First-principles data

Within r2SCAN+rVV10, layered hexagonal phase of GaN containing magnesium at 8.33% and titanium at 8.33% of the cation sites, constrained to stay flat (clamped to the wurtzite phase's (0001) plane at -2% biaxial strain, one quasi-random Ga40Mg4Ti4N48 cell) is found to have a mean Bader charge of Ga of 1.69 e, a mean Bader charge of Mg of 1.70 e, a mean Bader charge of Ti of 2.05 e and a mean Bader charge of N of -1.72 e.
Within r2SCAN+rVV10, gallium-doped Hf0.5Zr0.5O2 in the polar Pca2_1 phase, Ga on 12.5% of cation sites with compensating V_O on 3.12% of O sites (clamped to the polar phase's (111) plane at +2% biaxial strain, in its own lowest orientation, one quasi-random Hf14Zr14Ga4O62 cell) (remark: the best-oriented polar phase is strongly distorted) is found to have a mean Bader charge of Ga of 2.00 e, a mean Bader charge of Hf of 2.72 e, a mean Bader charge of Zr of 2.68 e and a mean Bader charge of O of -1.35 e.